Simulation summary

[PET-MAD-S 1.6 (machine-learned potential)] Zn3BeSe4 (space group P-43m), under uniaxial strain of -1.5% in the [001] direction: strain energy E_s = 0.815 meV atom⁻¹, uniaxial stress (tension positive) = -0.855 GPa